monoclinic HfO₂, Hᵢ–W_{Hf} complex, in its lowest form at each charge | HSE06 (remark: the supercell may bias an open shell's anisotropy; not checked against measurements) | slope of defect formation energy vs. (001) biaxial tensile strain, charge state +1, Fermi level at VBM 21 meV/% | dE^f/dε under [100] uniaxial tension, charge state +1, EF = EV 22 meV/%
alpha-quartz SiO₂ (P3₂21), V_{O}–V_{O} complex, in its lowest form at each charge | DD-r2SCAN (remark: the supercell may bias an open shell's anisotropy; not checked against measurements) | slope of defect formation energy vs. (001) biaxial tensile strain, charge state -1, Fermi level at VBM 61 meV/% | lowest slope of formation energy vs. tensile strain among defect orientations, uniaxial stress along [100], charge -1, Fermi level at the valence band maximum 18 meV/% | maximum strain derivative of the defect formation energy over orientations, uniaxial tension along [100], charge state -1, Fermi level at the VBM 30 meV/%
Si2N2O (Cmc21), F on O's site next to a vacancy of Si, in its lowest form at each charge | HSE06 (remark: the supercell may bias an open shell's anisotropy; not checked against measurements) | slope of defect formation energy vs. (001) biaxial tensile strain, charge state -1, Fermi level at VBM -93 meV/% | dE^f/dε under [100] uniaxial tension, charge state -1, EF = EV -72 meV/%
corundum (Al₂O₃), V_{Al} defect, in its lowest form at each charge | r2SCAN (remark: the supercell may bias an open shell's anisotropy; not checked against measurements) | slope of defect formation energy vs. (001) biaxial tensile strain, charge state -1, Fermi level at VBM -119 meV/% | lowest slope of formation energy vs. tensile strain among defect orientations, uniaxial stress along [100], charge -1, Fermi level at the valence band maximum -42 meV/% | maximum strain derivative of the defect formation energy over orientations, uniaxial tension along [100], charge state -1, Fermi level at the VBM -42 meV/%
HfSiO4 (I41/amd), Ti on Hf's site, in its lowest form at each charge | r2SCAN (remark: the supercell may bias an open shell's anisotropy; not checked against measurements) | slope of defect formation energy vs. (001) biaxial tensile strain, charge state -1, Fermi level at VBM 10 meV/% | dE^f/dε under [100] uniaxial tension, charge state -1, EF = EV 5 meV/%
InGaZnO₄ (P2/m), Fe_{Ga} defect, with its cations ordered, in its lowest form at each charge | HSE06 (remark: the supercell may bias an open shell's anisotropy; not checked against measurements) | slope of the defect formation energy versus biaxial strain in the (001) plane (tensile positive) for charge state 0 -11 meV/% | ∂E_form/∂ε for [100] uniaxial loading with free lateral relaxation, tensile strain positive, charge 0 2 meV/%
beta-Ga2O3 (C2/m), Re on Ga's site, in its lowest form at each charge | DD-r2SCAN (remark: the supercell may bias an open shell's anisotropy; not checked against measurements) | slope of defect formation energy vs. (001) biaxial tensile strain, charge state +2, Fermi level at VBM -50 meV/% | dE^f/dε under [100] uniaxial tension, charge state +2, EF = EV 13 meV/%
β-Si3N4 (P63/m), Ag on Si's site, in its lowest form at each charge | HSE06 (remark: the supercell may bias an open shell's anisotropy; not checked against measurements) | slope of defect formation energy vs. (001) biaxial tensile strain, charge state -1, Fermi level at VBM -221 meV/% | lowest slope of formation energy vs. tensile strain among defect orientations, uniaxial stress along [100], charge -1, Fermi level at the valence band maximum -96 meV/% | maximum strain derivative of the defect formation energy over orientations, uniaxial tension along [100], charge state -1, Fermi level at the VBM -12 meV/%
baddeleyite (ZrO₂), Oᵢ–Oᵢ complex, in its lowest form at each charge | DD-r2SCAN (remark: the supercell may bias an open shell's anisotropy; not checked against measurements) | slope of defect formation energy vs. (001) biaxial tensile strain, charge state +1, Fermi level at VBM -72 meV/% | dE^f/dε under [100] uniaxial tension, charge state +1, EF = EV -14 meV/%
anatase TiO₂ (I4₁/amd), Cu_{Ti} defect, in its lowest form at each charge | HSE06 (remark: the supercell may bias an open shell's anisotropy; not checked against measurements) | slope of defect formation energy vs. (001) biaxial tensile strain, charge state -2, Fermi level at VBM -97 meV/% | dE^f/dε under [100] uniaxial tension, charge state -2, EF = EV -39 meV/%
bixbyite In2O3 (Ia-3), vacancy of In, in its lowest form at each charge | r2SCAN (remark: the supercell may bias an open shell's anisotropy; not checked against measurements) | minimum dE_f/dε over defect orientations for biaxial tensile strain in the (001) plane, charge state 0 -58 meV/% | maximum dE_f/dε over defect orientations for biaxial tensile strain in the (001) plane, charge state 0 11 meV/% | strain derivative of the defect formation energy for uniaxial stress along [110] (tensile strain positive), charge state 0, minimum over defect orientations -57 meV/% | strain derivative of the defect formation energy for uniaxial stress along [110] (tensile strain positive), charge state 0, maximum over defect orientations 65 meV/%
cubic Y2O3 (Ia-3), F on O's site next to N on O's site, in its lowest form at each charge | DD-r2SCAN (remark: the pair may not be bound; the supercell may bias an open shell's anisotropy; not checked against measurements) | biaxial strain coefficient of the defect formation energy ((001) plane, tensile positive), lowest value over all orientations, charge state +3, Fermi energy at the valence-band edge -127 meV/% | maximum dE_f/dε over defect orientations for biaxial tensile strain in the (001) plane, q = +3, EF at the VBM 35 meV/% | lowest slope of formation energy vs. tensile strain among defect orientations, uniaxial stress along [110], charge +3, Fermi level at the valence band maximum -62 meV/% | maximum strain derivative of the defect formation energy over orientations, uniaxial tension along [110], charge state +3, Fermi level at the VBM 48 meV/%
MgO (Fm-3m), Pt on Mg's site, in its lowest form at each charge | HSE06 (remark: the supercell may bias an open shell's anisotropy; not checked against measurements) | biaxial strain coefficient of the defect formation energy ((001) plane, tensile positive), lowest value over all orientations, charge state +1, Fermi energy at the valence-band edge -114 meV/% | maximum dE_f/dε over defect orientations for biaxial tensile strain in the (001) plane, q = +1, EF at the VBM 15 meV/% | lowest slope of formation energy vs. tensile strain among defect orientations, uniaxial stress along [110], charge +1, Fermi level at the valence band maximum -55 meV/% | maximum strain derivative of the defect formation energy over orientations, uniaxial tension along [110], charge state +1, Fermi level at the VBM 7 meV/%
cubic Sc2O3 (Ia-3), Al on Sc's site, in its lowest form at each charge | HSE06 (remark: the supercell may bias an open shell's anisotropy; not checked against measurements) | biaxial strain coefficient of the defect formation energy ((001) plane, tensile positive), lowest value over all orientations, charge state -1, Fermi energy at the valence-band edge 66 meV/% | maximum dE_f/dε over defect orientations for biaxial tensile strain in the (001) plane, q = -1, EF at the VBM 70 meV/% | lowest slope of formation energy vs. tensile strain among defect orientations, uniaxial stress along [110], charge -1, Fermi level at the valence band maximum 10 meV/% | maximum strain derivative of the defect formation energy over orientations, uniaxial tension along [110], charge state -1, Fermi level at the VBM 43 meV/%
argutite (GeO₂), N_{O} defect, in its lowest form at each charge | r2SCAN (remark: the supercell may bias an open shell's anisotropy; not checked against measurements) | slope of the defect formation energy versus biaxial strain in the (001) plane (tensile positive) for charge state 0 -34 meV/% | ∂E_form/∂ε for [100] uniaxial loading with free lateral relaxation, tensile strain positive, charge 0 -9 meV/%
hexagonal La2O3 (P-3m1), N on O's site next to a vacancy of O, in its lowest form at each charge | DD-r2SCAN (remark: the supercell may bias an open shell's anisotropy; not checked against measurements) | slope of the defect formation energy versus biaxial strain in the (001) plane (tensile positive) for charge state 0 -127 meV/% | ∂E_form/∂ε for [100] uniaxial loading with free lateral relaxation, tensile strain positive, charge 0 -24 meV/%